At the DFT (PBEsol) level, KBe2BO3F2 (R32) (at 10 GPa) shows a ΔV/V0 of -24.85 %. According to DFT (PBEsol), Ca2Ge (dicalcium germanide) (P63/mmc) (at 8 GPa) has a ΔV/V0 of -13.90 %.